DFT results

InGaZnO4 (indium gallium zinc oxide) in P2/m, no. 10, (Al_{Ga} + V_{In}) complex, ordered mixed crystal / HSE06 hybrid DFT (remark: Al_Ga–v_In can rearrange into a lower defect) / binding energy (positive if they attract) (Fermi level at mid-gap): -0.02 eV / binding energy (positive if they attract) (Fermi level at the conduction band's bottom): -0.02 eV
monoclinic hafnium dioxide, (F_{O} + V_{O}) complex / HSE06 hybrid DFT / binding energy (positive if they attract) (Fermi level at the host's own trapped hole's level): -0.38 eV / binding energy (positive if they attract) (Fermi level at mid-gap): -0.38 eV / binding energy (positive if they attract) (Fermi level at the conduction band's bottom): 0.50 eV / binding energy (positive if they attract) (between neutral defects): 0.54 eV
wurtzite AlN in P63mc, Hf on Al's site next to Sc on Al's site / HSE06 hybrid DFT / binding energy (positive if they attract) (Fermi level at the valence band's top): 0.01 eV / binding energy (positive if they attract) (Fermi level at mid-gap): 0.01 eV / binding energy (positive if they attract) (Fermi level at the conduction band's bottom): 0.78 eV / binding energy (positive if they attract) (between neutral defects): 0.52 eV
HfZrO4 (hafnium zirconate) in Pc, no. 7, (F_{O} + V_{Hf}) complex, ordered mixed crystal / HSE06 hybrid DFT (remark: F_O–v_Hf(+1) can rearrange into a lower defect; the host may rearrange around F_O–v_Hf(+1); F_O–v_Hf can rearrange into a lower defect; v_Hf(0) can rearrange into a lower defect; the host may rearrange around v_Hf(0); v_Hf can rearrange into a lower defect) / binding energy (positive if they attract) (Fermi level at the host's own trapped hole's level): 0.51 eV
monoclinic ZrO2 in P21/c, Ca on Zr's site next to Mg on Zr's site / HSE06 hybrid DFT (remark: the host may rearrange around Ca_Zr–Mg_Zr(-1)) / binding energy (positive if they attract) (Ca_Zr(-1) + Mg_Zr(0) → Ca_Zr–Mg_Zr(-1)): 1.24 eV
α-aluminium oxide, (C_{Al} + Ti_{Al}) complex / HSE06 hybrid DFT (remark: C_Al–Ti_Al(-1) has rearranged away from the named sites) / binding energy (positive if they attract) (C_Al(-1) + Ti_Al(0) → C_Al–Ti_Al(-1)): 1.25 eV
alpha-quartz silicon(IV) oxide, (V_{O} + V_{O}) complex / PBE0 / binding energy (positive if they attract) (v_O(0) + v_O(0) → v_O–v_O(0)): 0.18 eV / binding energy (positive if they attract) (v_O(-1) + v_O(0) → v_O–v_O(-1)): 0.60 eV
beta-gallia, (Cl_{O} + Li_{Ga}) complex / HSE06 hybrid DFT (remark: the host may rearrange around Cl_O–Li_Ga(+2)) / binding energy (positive if they attract) (Cl_O(+1) + Li_Ga(+1) → Cl_O–Li_Ga(+2)): 0.84 eV
hexagonal La2O3 in P-3m1, Al on La's site next to Sr on La's site / HSE06 hybrid DFT / binding energy (positive if they attract) (Fermi level at mid-gap): 0.14 eV / binding energy (positive if they attract) (Fermi level at the conduction band's bottom): -0.33 eV / binding energy (positive if they attract) (between neutral defects): 0.48 eV
zircon (ZrSiO4), (V_{O} + V_{Si}) complex / HSE06 hybrid DFT (remark: the host may rearrange around v_O–v_Si(+1); v_O–v_Si can rearrange into a lower defect; the host may rearrange around v_Si(-1); v_Si can rearrange into a lower defect) / binding energy (positive if they attract) (v_O(+2) + v_Si(-1) → v_O–v_Si(+1)): 4.13 eV
zinc-blende gallium monoarsenide, (N_{As} + Si_{Ga}) complex / r2SCAN meta-GGA / binding energy (positive if they attract) (N_As(0) + Si_Ga(+1) → N_As–Si_Ga(+1)): -0.08 eV
elemental silicon-I, (Ge_{Si} + F_{i}) complex / HSE06 hybrid DFT / binding energy (positive if they attract) (Ge_Si(0) + F_i(+1) → Ge_Si–F_i(+1)): -0.01 eV / binding energy (positive if they attract) (Ge_Si(0) + F_i(-1) → Ge_Si–F_i(-1)): 0.06 eV
4H-carborundum, (P_{Si} + N_{i}) complex / HSE06 hybrid DFT (remark: N_i can rearrange into a lower defect) / binding energy (positive if they attract) (P_Si(+1) + N_i(+1) → P_Si–N_i(+2)): -0.25 eV / binding energy (positive if they attract) (P_Si(+1) + N_i(0) → P_Si–N_i(+1)): 0.50 eV / binding energy (positive if they attract) (P_Si(+1) + N_i(-1) → P_Si–N_i(0)): 1.03 eV
MgO (magnesium monoxide) in Fm-3m, no. 225, (Ga_{Mg} + Ti_{Mg}) complex / HSE06 hybrid DFT / binding energy (positive if they attract) (Ga_Mg(+1) + Ti_Mg(+2) → Ga_Mg–Ti_Mg(+3)): -0.87 eV / binding energy (positive if they attract) (Ga_Mg(+1) + Ti_Mg(+1) → Ga_Mg–Ti_Mg(+2)): -0.41 eV / binding energy (positive if they attract) (Ga_Mg(+1) + Ti_Mg(0) → Ga_Mg–Ti_Mg(+1)): -0.01 eV / binding energy (positive if they attract) (Ga_Mg(-1) + Ti_Mg(0) → Ga_Mg–Ti_Mg(-1)): 0.23 eV